Calculated properties

Formula	Symmetry	Functional	Result
PdNi14Co	Amm2, #38	DFT-r2SCAN	V_zz at the Co nucleus -0.94 ×10²¹ V/m²; asymmetry parameter of the electric field gradient at Co 0.59; modulus of the cobalt nuclear quadrupole coupling e²Qq/h 9.53 MHz; Co NQR frequency ν_NQR (highest line) 1.97 MHz; V_zz at the Pd nucleus 0.53 ×10²¹ V/m²; asymmetry parameter of the electric field gradient at Pd 0.76
Na3Mn2SbO6	C2/m	r2SCAN+U	V_zz at the Mn nucleus 3.02 ×10²¹ V/m²; asymmetry parameter of the electric field gradient at Mn 0.15; modulus of the manganese nuclear quadrupole coupling e²Qq/h 24.1 MHz; Mn NQR frequency ν_NQR (highest line) 7.20 MHz; V_zz at the Sb nucleus 1.77 ×10²¹ V/m²; asymmetry parameter of the electric field gradient at Sb 0.92
LaNi2P2	I4/mmm	DFT-r2SCAN	V_zz at the La nucleus 0.35 ×10²¹ V/m²; asymmetry parameter of the electric field gradient at La 0.00; modulus of the lanthanum nuclear quadrupole coupling e²Qq/h 1.75 MHz; La NQR frequency ν_NQR (highest line) 0.374 MHz; V_zz at the Ni nucleus 1.70 ×10²¹ V/m²; asymmetry parameter of the electric field gradient at Ni 0.00
Ta3Si	P42/n	DFT-r2SCAN	V_zz at the Si nucleus 1.85 ×10²¹ V/m²; asymmetry parameter of the electric field gradient at Si 0.36
KNaS	Pnma	DFT-r2SCAN	V_zz at the K nucleus 1.29 ×10²¹ V/m²; asymmetry parameter of the electric field gradient at K 0.23; modulus of the potassium nuclear quadrupole coupling e²Qq/h 1.88 MHz; K NQR frequency ν_NQR (highest line) 0.947 MHz; V_zz at the Na nucleus 0.24 ×10²¹ V/m²; asymmetry parameter of the electric field gradient at Na 0.02
GaIn3Pt2Sc2	Cm, #8	DFT-r2SCAN	V_zz at the Ga nucleus 5.80 ×10²¹ V/m²; asymmetry parameter of the electric field gradient at Ga 0.44; modulus of the gallium nuclear quadrupole coupling e²Qq/h 24.0 MHz; Ga NQR frequency ν_NQR (highest line) 12.4 MHz
Pd3RhSr2Sb4	P-4m2, #115	DFT-r2SCAN	V_zz at the Sr nucleus -0.61 ×10²¹ V/m²; asymmetry parameter of the electric field gradient at Sr 0.89; modulus of the strontium nuclear quadrupole coupling e²Qq/h 4.53 MHz; Sr NQR frequency ν_NQR (highest line) 0.704 MHz; V_zz at the Rh nucleus 0.19 ×10²¹ V/m²; asymmetry parameter of the electric field gradient at Rh 0.00
SnCuYSe3	Cmcm, #63	DFT-r2SCAN	V_zz at the Sn nucleus -3.92 ×10²¹ V/m²; asymmetry parameter of the electric field gradient at Sn 0.24
Ga5RhCa	P4/mmm, #123	DFT-r2SCAN	V_zz at the Ca nucleus -0.31 ×10²¹ V/m²; asymmetry parameter of the electric field gradient at Ca 0.00; modulus of the calcium nuclear quadrupole coupling e²Qq/h 0.303 MHz; Ca NQR frequency ν_NQR (highest line) 0.065 MHz; V_zz at the Rh nucleus -1.00 ×10²¹ V/m²; asymmetry parameter of the electric field gradient at Rh 0.00
PdCo2Rb2S4	C2/m, #12	DFT-r2SCAN	V_zz at the Rb nucleus -3.17 ×10²¹ V/m²; asymmetry parameter of the electric field gradient at Rb 0.30; modulus of the rubidium nuclear quadrupole coupling e²Qq/h 10.2 MHz; Rb NQR frequency ν_NQR (highest line) 5.20 MHz; V_zz at the S nucleus 5.30 ×10²¹ V/m²; asymmetry parameter of the electric field gradient at S 0.48
InSc4GeN2	P-6m2, #187	DFT-r2SCAN	V_zz at the In nucleus -28.3 ×10²¹ V/m²; asymmetry parameter of the electric field gradient at In 0.00; modulus of the indium nuclear quadrupole coupling e²Qq/h 529 MHz; In NQR frequency ν_NQR (highest line) 88.1 MHz; V_zz at the Ge nucleus -23.8 ×10²¹ V/m²; asymmetry parameter of the electric field gradient at Ge 0.00
InAg2CaS4	I-42m, #121	DFT-r2SCAN	V_zz at the Ag nucleus 13.1 ×10²¹ V/m²; asymmetry parameter of the electric field gradient at Ag 0.00; V_zz at the Ca nucleus -2.28 ×10²¹ V/m²; asymmetry parameter of the electric field gradient at Ca 0.00; modulus of the calcium nuclear quadrupole coupling e²Qq/h 2.25 MHz; Ca NQR frequency ν_NQR (highest line) 0.482 MHz
C12H10Cl2N2O4Pd	P-1, #2	r2SCAN+rVV10	V_zz at the N nucleus -4.76 ×10²¹ V/m²; asymmetry parameter of the electric field gradient at N 0.28; modulus of the nitrogen nuclear quadrupole coupling e²Qq/h 2.35 MHz; N NQR frequency ν_NQR (highest line) 1.93 MHz; V_zz at the Cl nucleus 18.2 ×10²¹ V/m²; asymmetry parameter of the electric field gradient at Cl 0.06
AlMg11Y	C2/m, #12	DFT-r2SCAN	V_zz at the Y nucleus 2.06 ×10²¹ V/m²; asymmetry parameter of the electric field gradient at Y 0.74; V_zz at the Al nucleus -0.95 ×10²¹ V/m²; asymmetry parameter of the electric field gradient at Al 0.29; modulus of the aluminum nuclear quadrupole coupling e²Qq/h 3.35 MHz; Al NQR frequency ν_NQR (highest line) 0.990 MHz
Ta2MnS5	Cmcm, #63	r2SCAN+rVV10	V_zz at the Mn nucleus -6.59 ×10²¹ V/m²; asymmetry parameter of the electric field gradient at Mn 0.16; modulus of the manganese nuclear quadrupole coupling e²Qq/h 52.6 MHz; Mn NQR frequency ν_NQR (highest line) 15.7 MHz; V_zz at the Ta nucleus -8.29 ×10²¹ V/m²; asymmetry parameter of the electric field gradient at Ta 0.46
Ni2SrGeP	I4mm, #107	DFT-r2SCAN	V_zz at the P nucleus 5.25 ×10²¹ V/m²; asymmetry parameter of the electric field gradient at P 0.00